| Compound | Symmetry | Case | Method | Remark | Binding energy to the dislocation (positive = attractive) for a mid-gap Fermi level, charge state -1 at the core and +1 in the bulk [eV] | Defect–dislocation binding energy for q = +1, positive for attraction [eV] | Defect–dislocation binding energy for q = 0, positive for attraction [eV] | Defect–dislocation binding energy for q = -1, positive for attraction [eV] |
|---|---|---|---|---|---|---|---|---|
| elemental silicon | #227 | substitutional Ir on the Si site at the 90° Shockley partial dislocation, Burgers vector 1/6⟨112⟩, line along ⟨110⟩, glide plane (111), core structure: glide set, with the double-period reconstruction, one defect per 15.4 Å of line | HSE06 on r2SCAN geometries | the same calculation in r2SCAN missed its lab check | 0.91 | 0.16 | 0.62 | 1.29 |